[AM05] Ag1 Cd1 Cu1 S4 Si1 (I-4): direction-averaged hole mass mh (harmonic mean) = 0.492 m_0
[r²SCAN+D3(BJ)] C22 Cl14 (C2/m): direction-averaged hole mass mh (harmonic mean) = 0.987 m_0
[r²SCAN] perovskite CsCaH₃ (Pm-3m): direction-averaged hole mass mh (harmonic mean) = 0.935 m_0
[r²SCAN] Na2SiSe3 (Cmc21), +1% biaxial strain in the (001) plane, other dimensions held: direction-averaged hole mass mh (harmonic mean) = 1.065 m_0, energy relative to the unstrained structure = 1.129 meV/atom, mean in-plane normal stress in the tension-positive convention = 0.668 GPa
[mBJ] O3 Pb1 Zr1 (Amm2), +4.5% shear strain between [100] and [010]: direction-averaged hole mass mh (harmonic mean) = 0.704 m_0
[MS1] NaScTe2 (R-3m): direction-averaged hole mass mh (harmonic mean) = 0.318 m_0
[DFT-LDA] Mg1 O6 Ta2 (P4₂/mnm), -3% biaxial strain in the (001) plane: direction-averaged hole mass mh (harmonic mean) = 1.743 m_0
[TASK] Au1 Cs1 Se2 (P4/mbm) (remark: doubtful): direction-averaged hole mass mh (harmonic mean) = 1.333 m_0
[mBJ] BaSr2Ti3O9 (P-3m1), +1.6% uniaxial strain along [11-20] (remark: doubtful: the result may have an error that comes from the set-up or the analysis): direction-averaged hole mass mh (harmonic mean) = 1.425 m_0
[r²SCAN] Ca1 Fe1 O1 S1 (Cmc2₁) (remark: doubtful): direction-averaged hole mass mh (harmonic mean) = 5.530 m_0
[r²SCAN] KNaBeGeCl6 (R3), -2% biaxial strain in the (0001) plane (remark: doubtful): direction-averaged hole mass mh (harmonic mean) = 4.374 m_0
[GGA-PBEsol] N2 Pt1 (Pa-3), -0.5% biaxial strain in the (111) plane: direction-averaged hole mass mh (harmonic mean) = 0.274 m_0, energy relative to the unstrained structure = 0.784 meV/atom, mean in-plane normal stress in the tension-positive convention = -2.744 GPa
[HLE16] In1 Na1 P1 (P-1): direction-averaged hole mass mh (harmonic mean) = 0.439 m_0
[TPSS] cubic Ba₂BiTaO₆: direction-averaged hole mass mh (harmonic mean) = 0.364 m_0
[GGA-PBEsol] epsilon-Bi₂O₃, -2.4% biaxial strain in the (001) plane: direction-averaged hole mass mh (harmonic mean) = 0.710 m_0, energy relative to the unstrained structure = 7.145 meV/atom, mean in-plane normal stress in the tension-positive convention = -2.497 GPa
[r²SCAN+D3(BJ)] As1 C1 Cl1 (I4mm) (remark: doubtful): direction-averaged hole mass mh (harmonic mean) = 1.402 m_0
[rev-vdW-DF2] Mg1 Pb1 Se2 (Amm2), on the lattice of PbCdSe2: direction-averaged hole mass mh (harmonic mean) = 0.174 m_0
[r²SCAN] rutile SnO₂, -1.5% biaxial strain in the (100) plane: direction-averaged hole mass mh (harmonic mean) = 1.509 m_0, energy relative to the unstrained structure = 5.232 meV/atom, mean in-plane normal stress in the tension-positive convention = -4.297 GPa
[DFT-LDA] K6OSe2 (P-3m1): direction-averaged hole mass mh (harmonic mean) = 1.059 m_0, median energy of optical transitions = 5.022 eV
[GGA-PBEsol] O11 Sb4 Ta2 (P-1), +1.5% biaxial strain in the (001) plane: direction-averaged hole mass mh (harmonic mean) = 2.837 m_0, energy relative to the unstrained structure = 3.150 meV/atom, mean in-plane normal stress in the tension-positive convention = 2.464 GPa
[r²SCAN] Ir1 Na1 S2 (P-3m1): direction-averaged hole mass mh (harmonic mean) = 0.914 m_0, Hill-averaged shear modulus GH = 44.67 GPa, Young's modulus (Voigt–Reuss–Hill average) = 113.1 GPa, elastic constant C11 = 187.4 GPa, elastic constant C12 = 62.42 GPa
[r²SCAN+rVV10] Ge2 Hf1 O6 Sr1 (F-43m), on the lattice of SrHfPb2O6 (remark: doubtful): direction-averaged hole mass mh (harmonic mean) = 1.489 m_0
[GGA-PBEsol] Be1 Te1 (F-43m): direction-averaged hole mass mh (harmonic mean) = 0.274 m_0
[GGA-PBEsol] ZnN6 (C2), -3% biaxial strain in the (001) plane, other dimensions held: direction-averaged hole mass mh (harmonic mean) = 1.587 m_0, energy relative to the unstrained structure = 5.491 meV/atom, mean in-plane normal stress in the tension-positive convention = -1.823 GPa
[r²SCAN] Ag6AsPO8 (R3), -3% biaxial strain in the (10-10) plane (remark: doubtful: the cells may differ in a second way, such as a distortion that only some of them made, so their differences needn't come from the stated change): direction-averaged hole mass mh (harmonic mean) = 2.357 m_0
[SCAN] Ga1 In2 N5 Sc2 (R3m), at 20 GPa (remark: doubtful): direction-averaged hole mass mh (harmonic mean) = 0.449 m_0
[r²SCAN+D3(BJ)] CSe2 (Pnma): direction-averaged hole mass mh (harmonic mean) = 1.141 m_0
[r²SCAN+D3(BJ)] ZrPt2Se6 (C2/m), +2.4% biaxial strain in the (001) plane, other dimensions held: direction-averaged hole mass mh (harmonic mean) = 0.724 m_0, energy relative to the unstrained structure = 8.444 meV/atom, mean in-plane normal stress in the tension-positive convention = 2.408 GPa
[r²SCAN+rVV10] F6 K1 N1 Rb2 (Fm-3m): direction-averaged hole mass mh (harmonic mean) = 1.960 m_0
[GGA-PBEsol] B2 Ga1 Lu1 O6 (R-3), +3% biaxial strain in the (0001) plane: direction-averaged hole mass mh (harmonic mean) = 2.073 m_0, mean in-plane normal stress in the tension-positive convention = 10.55 GPa
[GGA-PBEsol] Ag3 F7 Ge1 (R3m), +1.5% uniaxial strain along [11-20] (remark: doubtful): direction-averaged hole mass mh (harmonic mean) = 6.156 m_0
[r²SCAN+rVV10] Se1 Sn2 Te1 (Cm), -0.5% uniaxial strain along [100]: direction-averaged hole mass mh (harmonic mean) = 0.159 m_0, energy relative to the unstrained structure = 0.134 meV/atom, uniaxial stress (+ tensile, − compressive) = -0.264 GPa